Simulation summary

Compound, Case, Method, Remark, Mean reaction energy between zero coverage and this coverage [eV]
Si(100)(2×1)-H (one H atop each dimer atom) with 1.7 Br per nm² substituted for H, "reaction H(surface) + 1/2 Br2(g) → Br(surface) + 1/2 H2(g), surface unit cell of 1.18 nm²", r2SCAN+rVV10, this method missed its lab check on metals, -1.44
"HCl-adsorbed GaN(10-10) (surface density 1.0 HCl nm⁻², no preadsorbed species)", "reaction HCl(g) → HCl(surface, split or whole), surface unit cell of 0.99 nm²", rev-vdW-DF2//r2SCAN+rVV10, not checked against measurements, -2.87